Calculated properties

Crystal  Case  Theory  Energy required to deform the sheet [eV]
Sc on free-standing graphene with an O_4 divacancy (O substituting rim carbons)  at the transition state for passing through  r2SCAN+rVV10  5.77
one zinc atom on an unsupported, defect-free monolayer of 1H-MoS₂  at the transition state for passing through  r2SCAN+rVV10  6.96
one Sr atom on free-standing monolayer h-BN with a single N vacancy  at the transition state for passing through  r2SCAN+rVV10  11.62
isolated Co atom on defective free-standing ML 1H-WSe₂ (one V_Se, upper Se sublayer)  at the transition state for passing through  r2SCAN+rVV10  2.97